{"compound": "diffusion of the interstitial F along the Σ9 (221)[1-10] symmetric tilt grain boundary in CsCl-type RuAl", "method": "r2SCAN", "remark": "not checked against measurements", "segregation energy referenced to the identical defect in bulk RuAl (negative values favor segregation) [eV]": -2.66}